r2SCAN+rVV10 run on Fe2SSe3 (Pc) finished: theoretical density = 6.78 g cm⁻³, energy above the convex hull of competing phases = 21 meV per atom, energy of cohesion = 3.88 eV/atom
r²SCAN run on CoO3Pt (R-3) finished: theoretical density = 9.39 g cm⁻³, energy above the convex hull of competing phases = 145 meV per atom, energy of cohesion = 4.62 eV/atom
r2SCAN+rVV10 run on perovskite mercury titanate (R-3c) finished: theoretical density = 8.70 g cm⁻³, energy above the convex hull of competing phases = 51 meV per atom, energy of cohesion = 5.00 eV/atom
r²SCAN run on Hf2IrRh3Zn2 (Pn-3m) finished: theoretical density = 13.55 g cm⁻³, energy above the convex hull of competing phases = -2 meV per atom, energy of cohesion = 5.78 eV/atom, DOS(E_F) = 0.12 per eV per atom